First-principles data

r2SCAN+rVV10 predicts that a shorted capacitor of polar (Pca21) HfO2 (001) between Ti-ended TiN(111) electrodes (8 cation planes thick, rock-salt TiN strained to fit the film, abrupt single-domain model, polarization counted from cubic fluorite, with 1/2 O added and 1/2 H added for each outermost cation at its top interface, polarized away from the top interface) (remark: not checked against measurements; includes any change in the interface's reconstruction) has a stoichiometric-to-hydroxylated interface energy change, referenced to O$_{2}$ and H$_{2}$ at 0 K, uncorrected of -6.12 eV per OH added.

RPBE on r2SCAN+rVV10 geometries gives (001)-oriented polar orthorhombic ZrO$_{2}$ (space group Pca2_1) between short-circuited titanium-terminated TiN(111) electrodes (8 cation planes thick, rock-salt TiN strained to fit the film, abrupt single-domain model, polarization counted from cubic fluorite, with 1/2 O added and 1/2 H added for each outermost cation at its top interface, polarized away from the top interface) (remark: not checked against measurements; includes any change in the interface's reconstruction) a stoichiometric-to-hydroxylated interface energy change, referenced to O$_{2}$ and H$_{2}$ at 0 K, uncorrected of -4.76 eV per OH added.